Calculated properties

compound, case, method, remark, result
amorphous oxide of In and Zn in the atomic ratio 5:1, "O atom (bonded to 4 In; 2.45 Å from the defect) at interstitial H (charge +1; as a hydroxyl; nearest metals In at 2.5 Å, In at 2.6 Å, In at 2.7 Å, In at 2.8 Å and In at 3.2 Å)", LAK on r²SCAN geometries, "such values missed their lab check; a learned potential made the glass; the sign means little, as η is near 1", C_Q (e²qQ/h) of ¹⁷O 1.63 MHz
amorphous indium gallium zinc oxide with an atomic ratio of In:Ga:Zn = 2:1:3, "O atom (bonded to 3 In and 1 Zn; 3.04 Å from the defect) at an O vacancy holding one H (charge +1; as H on metal; the missing O was bonded to 2 In, 1 Ga and 1 Zn; nearest metals Ga at 1.7 Å, In at 2.2 Å, In at 2.5 Å, Zn at 2.5 Å and Ga at 3.2 Å)", r2SCAN, such values missed their lab check; a learned potential made the glass, C_Q (e²qQ/h) of ¹⁷O 2.80 MHz; electric field gradient asymmetry parameter 0.46
a-InGaZnO4 model prepared by cooling at 3 K/ps, "O atom (bonded to 1 In and 3 Zn; 3.78 Å from the defect) at interstitial H (charge -1; as a hydroxyl; nearest metals Ga at 2.3 Å, Zn at 2.4 Å, Zn at 2.5 Å, Zn at 2.6 Å and In at 2.6 Å)", LAK on r²SCAN geometries, "such values missed their lab check; a learned potential made the glass; it may ionize in a larger cell; metals trap two of the electrons, and in HSE06 such forms are almost never as stable as charge +1", C_Q (e²qQ/h) of ¹⁷O 2.17 MHz
amorphous In-Ga-Zn oxide (In:Ga:Zn = 1:3:6), "O atom (bonded to 2 In and 1 Zn; 1.66 Å from the defect) at interstitial H (charge +1; as a hydroxyl; nearest metals Zn at 2.3 Å, Zn at 2.4 Å, Zn at 2.8 Å, Zn at 2.9 Å and In at 2.9 Å)", r2SCAN, such values missed their lab check; a learned potential made the glass, C_Q (e²qQ/h) of ¹⁷O 2.94 MHz; electric field gradient asymmetry parameter 0.12
amorphous indium gallium zinc oxide with an atomic ratio of In:Ga:Zn = 3:2:1, "O atom (bonded to 1 In and 2 Ga at 1.84 to 2.15 Å), non-defective cell, melt-quench realization 8", LAK on r²SCAN geometries, such values missed their lab check; a learned potential made the glass, C_Q (e²qQ/h) of ¹⁷O 5.08 MHz
amorphous indium gallium zinc oxide with an atomic ratio of In:Ga:Zn = 2:3:1, "O atom (bonded to 2 Ga and 1 Zn; 3.59 Å from the defect) at interstitial H (charge -1; as a hydroxyl; nearest metals In at 2.3 Å, Ga at 2.5 Å, Ga at 2.6 Å, Ga at 2.7 Å and Zn at 3.0 Å)", HSE06 on r²SCAN geometries, "such values missed their lab check; a learned potential made the glass; metals trap two of the electrons, and in HSE06 such forms are almost never as stable as charge +1; includes a lasting rearrangement of the glass", C_Q (e²qQ/h) of ¹⁷O 6.94 MHz
amorphous oxide of In and Ga in the atomic ratio 1:1, "O atom (bonded to 3 Ga at 1.89 to 2.01 Å), non-defective cell, melt-quench realization 5", LAK on r²SCAN geometries, such values missed their lab check; a learned potential made the glass, C_Q (e²qQ/h) of ¹⁷O 4.30 MHz
amorphous oxide of Ga and Zn in the atomic ratio 2:1, "O atom (bonded to 3 Ga; 2.99 Å from the defect) at an O vacancy (charge 0; the missing O was bonded to 3 Ga; nearest metals Ga at 1.4 Å, Ga at 1.5 Å, Ga at 2.8 Å, Ga at 3.4 Å and Ga at 3.6 Å)", r2SCAN, such values missed their lab check; a learned potential made the glass; includes a lasting rearrangement of the glass, C_Q (e²qQ/h) of ¹⁷O 6.56 MHz; electric field gradient asymmetry parameter 0.31
amorphous In2O3, "O atom (bonded to 3 In; to 4 In without the defect; 3.60 Å from the defect) at interstitial H (charge -1; as a hydroxyl; nearest metals In at 2.6 Å, In at 2.7 Å, In at 2.7 Å, In at 2.8 Å and In at 2.9 Å)", r2SCAN, "such values missed their lab check; a learned potential made the glass; it may ionize in a larger cell; metals trap two of the electrons, and in HSE06 such forms are almost never as stable as charge +1; includes a lasting rearrangement of the glass", C_Q (e²qQ/h) of ¹⁷O -4.88 MHz; electric field gradient asymmetry parameter 0.76
amorphous indium gallium zinc oxide with an atomic ratio of In:Ga:Zn = 5:1:3, "O atom (bonded to 2 In and 2 Zn at 2.02 to 2.26 Å), non-defective cell, melt-quench realization 6", LAK on r²SCAN geometries, such values missed their lab check; a learned potential made the glass, C_Q (e²qQ/h) of ¹⁷O 3.75 MHz
amorphous indium gallium zinc oxide with an atomic ratio of In:Ga:Zn = 2:1:2, "O atom (bonded to 1 In, 1 Ga and 1 Zn; 1.80 Å from the defect) at interstitial H (charge -1; as a hydroxyl; nearest metals Zn at 2.4 Å, In at 2.5 Å, Zn at 2.6 Å, Zn at 3.0 Å and In at 3.0 Å)", LAK on r²SCAN geometries, "such values missed their lab check; a learned potential made the glass; it may ionize in a larger cell; metals trap two of the electrons, and in HSE06 such forms are almost never as stable as charge +1; includes a lasting rearrangement of the glass", C_Q (e²qQ/h) of ¹⁷O 3.47 MHz
amorphous In-Zn oxide (In:Zn = 1:5), "O atom (bonded to 4 Zn; 3.03 Å from the defect) at interstitial H (charge -1; as a hydroxyl; nearest metals Zn at 2.4 Å, Zn at 2.6 Å, Zn at 2.7 Å, Zn at 2.9 Å and Zn at 3.0 Å)", HSE06 on r²SCAN geometries, "such values missed their lab check; a learned potential made the glass; it may ionize in a larger cell; metals trap two of the electrons, and in HSE06 such forms are almost never as stable as charge +1", C_Q (e²qQ/h) of ¹⁷O -2.22 MHz